First-principles data

Within HSE06, Sc3Ti3W2Zn4 (I4/mmm) (remark: doubtful: the cell and its end members may not have kept one structure) is found to have an energy of mixing from Ti3WZn2 and Sc3WZn2 in the P4/mmm structure of -4.019 meV/atom.
Within r²SCAN+D3(BJ)-ATM, ScTi5W2Zn4 (I4/mmm) (remark: doubtful: the cell and its end members may not have kept one structure) is found to have an energy of mixing from Ti3WZn2 and Sc3WZn2 in the P4/mmm structure of -37.99 meV/atom.